r²SCAN on r²SCAN+rVV10 geometries run on clean (001) face of HfO2 in the monoclinic phase, surface Hf atom (bonded to 6 O, and to Cl of the adsorbate; 1.1 Å below the adsorbate-free surface's top heavy atom) beside reacted TiCl4 (split into Cl3Ti (on Hf and O) and Cl (on Hf)), areal coverage of 0.95 per square nanometer (remark: the surface is metastable, as it has a lower form; other products may be lower) finished: Bader atomic charge q(Hf) in the electronic ground state = 2.62 e, Bader charge on Hf in the core-hole state, including the charge of the hole = 2.75 e
r²SCAN on r²SCAN+rVV10 geometries run on α-cristobalite SiO2(101) with 4.9 single silanols per nm², Hf atom (in C13H17HfO; bonded to O and 10 C, and to O of the surface) of the adsorbed product of the step O-H* + Hf(MeCp)2Me(OMe) → O-Hf(MeCp)2(OMe)* + CH4, coverage 0.61 per nm² (remark: the product may have lower forms) finished: Bader atomic charge q(Hf) in the electronic ground state = 2.33 e, Bader charge on Hf in the core-hole state, including the charge of the hole = 2.28 e, core-hole-induced increase in the adsorbate's Bader electron count (overestimates CT) = 0.19
DFT (r2SCAN) run on ordered Hf0.5Zr0.5O2 (space group Pc), F_O-F_O complex, polar o-phase, Hf/Zr on alternating (001) planes, q = -2, first O site: 2 × Zr at 2.04–2.16 Å, 1 × Hf at 2.13 Å, second O site: 2 × Zr at 2.03–2.16 Å, 1 × Hf at 2.13 Å finished: net atomic charge from Bader analysis for one Hf atom 2.9 Å from the center of the defect = 2.65 e, O Bader charge (mean of 2 atoms, 3.2 Å from defect centre) = -1.32 e, net atomic charge from Bader analysis for one O atom 3.3 Å from the center of the defect = -1.32 e, net atomic charge from Bader analysis for one Zr atom 3.5 Å from the center of the defect = 2.65 e, net atomic charge from Bader analysis for one O atom 3.6 Å from the center of the defect = -1.32 e, O Bader charge (mean of 2 atoms, 3.8 Å from defect centre) = -1.33 e
r²SCAN+rVV10 run on Hf adatom on free-standing 1H-MoSe2 monolayer with a MoSe_3 vacancy cut from the upper face, one Mo removed with three of its Se neighbours, adsorbed from above finished: Bader charge of Hf = 1.60 e, Hirshfeld spin moment of Hf = 0.28 μ_B, net spin magnetization = 2 μ_B, minimum Hf–Se distance = 2.54 Å, minimum Hf–Mo distance = 3.00 Å